amorphous phase of InGaZnO<sub>4</sub> (270 K/ps quench), O atom (bonded to 2 Ga and 1 Zn; 2.82 Å from the defect) at interstitial H (charge -1; as H on metal; nearest metals Ga at 1.7 Å, In at 2.0 Å, In at 2.7 Å, Ga at 3.1 Å and Ga at 3.1 Å) | HSE06 on r²SCAN geometries (remark: such values missed their lab check; a learned potential made the glass; usually not the lowest form at this charge; the sign means little, as η is near 1) | C_Q(¹⁷O) -4.41 MHz